compound  system  functional  remark  result
4H-SiC (P63mc) with Sb on 6.25% of the Si sites (3.0×10²¹ cm⁻³)  periodic array of neutral dopants, site beside 4 C (quasi-cubic), at the undoped r2SCAN lattice, site symmetry 3m, no spin-orbit coupling  TASK on r²SCAN geometries  not checked against measurements; another form is close in energy, and other methods may prefer it; the Fermi level is uncertain  E_F − E_C 0.576 eV
InGaZnO4 (R3m) with Nb on 25% of the Zn sites (3.1×10²¹ cm⁻³)  crystal with Ga and Zn in separate layers, periodic array of neutral dopants, at the undoped r2SCAN lattice, no spin-orbit coupling  TASK on r²SCAN geometries  not checked against measurements  rigid-band Fermi level above the CBM of the pristine host at the same electron density 1.899 eV; density of states at the Fermi energy for a rigid-band model of the pristine host with equal electron density 3.3e+21 per eV per cm³
heavily antimony-doped 3C-SiC (F-43m, doping concentration 3.0×10²¹ cm⁻³, 6.25% C-site substitution)  regularly spaced neutral dopants, constrained to the pristine r2SCAN cell, no SO coupling  LAK on r²SCAN geometries  not checked against measurements  rigid-band Fermi level above the CBM of the pristine host at the same electron density 0.940 eV; density of states at the Fermi energy for a rigid-band model of the pristine host with equal electron density 5.6e+21 per eV per cm³
As-site-doped InAs (F-43m) with 5.6×10²⁰ Te atoms per cm³ (3.12% of that sublattice)  periodically arranged neutral impurities, cell dimensions from r2SCAN+rVV10 for the undoped crystal, no spin-orbit interaction  LAK on r²SCAN geometries  not checked against measurements  rigid-band Fermi level above the CBM of the pristine host at the same electron density 1.183 eV; density of states at the Fermi energy for a rigid-band model of the pristine host with equal electron density 3.2e+21 per eV per cm³
GaN (P63mc) with Ge on 2.08% of the Ga sites (9.2×10²⁰ cm⁻³)  periodic array of neutral dopants, at the undoped r2SCAN lattice, no spin-orbit coupling  HSE06 on r²SCAN geometries  not checked against measurements  E_F − E_C 1.179 eV
crystalline GaAs (F-43m) containing 6.25 Se_As impurities per hundred As sites (1.4×10²¹ cm⁻³)  regularly spaced neutral dopants, constrained to the pristine r2SCAN cell, no SO coupling  TASK on r²SCAN geometries  not checked against measurements; the sampled k-points may miss some valleys  electron Fermi energy (E_F − E_c) with the donors replaced by host atoms and their electrons compensated by jellium 0.802 eV
ZnO:Sb (P6_3mc, N_Sb = 8.8×10²⁰ cm⁻³, substitutional on 2.08% of the Zn sublattice)  periodically repeated neutral impurity with 3m point symmetry, at the pure host's r2SCAN lattice constants, SOC not included  HSE06 on r²SCAN geometries  not checked against measurements; another form is close in energy, and other methods may prefer it  rigid-band Fermi level above the CBM of the pristine host at the same electron density 1.011 eV; density of states at the Fermi energy for a rigid-band model of the pristine host with equal electron density 1.7e+21 per eV per cm³
ZnO:In (P6_3mc, N_In = 8.8×10²⁰ cm⁻³, substitutional on 2.08% of the Zn sublattice)  regularly spaced neutral dopants, constrained to the pristine r2SCAN cell, no SO coupling  TASK on r²SCAN geometries  not checked against measurements  rigid-band Fermi level above the CBM of the pristine host at the same electron density 0.979 eV; density of states at the Fermi energy for a rigid-band model of the pristine host with equal electron density 1.7e+21 per eV per cm³